DFT results

Q: What does HSE06 give for an I atom occupying a S lattice site in cubic zinc(II) sulfide?
A: The distance from the I atom to its nearest neighbour, Zn (charge +1) is 2.68 Å and the displacement of the I atom from the lattice site (charge +1) is 0.01 Å.